First-principles data

VPtSe2Te2 (P-6m2) / DFT-LDA / mean density of states in a window of roughly ±0.2 eV centred on EF: 0.778 states/eV per atom / electron spin polarization in an energy window around EF: -6.04 % / maximum site-projected spin moment: 0.138 μB